Simulation summary

We ran r2SCAN ΔSCF on r2SCAN+rVV10 geometries on a Si atom (in H2ISi; bonded to 2 H and I, and to O of the surface) of the adsorbed product of the step O-H* + SiH2I2 → O-SiH2I* + HI on α-cristobalite SiO2(101) surface with 4.9 single silanol groups per nm² (adsorbate coverage of 0.61 per nm²) (remark: not checked against measurements; the product may have lower forms) and found that its Si 2p3/2 binding energy minus that of Si coordinated by 2 H and 2 I in gas-phase SiH2I2 is -0.19 eV, its Si 2p3/2 initial-state CLS (vs. Si bonded to 2 H and 2 I in gas-phase SiH2I2) is -0.04 eV and its electronic relaxation component of the Si 2p3/2 core-electron binding energy (CEBE) shift from Si coordinated by 2 H and 2 I in gas-phase SiH2I2 is -0.15 eV.